DFT results

Task: estimate the r²SCAN+SOC result for the (110) surface of ScPtAgIn (space group F-43m) (4.7 Å film) (remark: doubtful: it includes the strain energy of another functional's geometry).
Answer: specific surface energy 1.13 J/m^2